First-principles data

Within PET-OMat-S (machine-learned potential), CaCu5-type LaCo5 (P6/mmm) is found to have an energy of formation of -0.01 eV/atom.
Within GGA-PBE, DyNiAs (P63/mmc) is found to have a lattice constant a of 4.062 Å and a lattice constant c of 15.31 Å.
Within GGA-PBE, orthorhombic ZrWC<sub>2</sub> (Pmm2) is found to have a bulk modulus of 257 GPa.
Within r²SCAN, zinc-blende SnGe is found to have a density of states at the Fermi level of 0.004 states/eV per atom.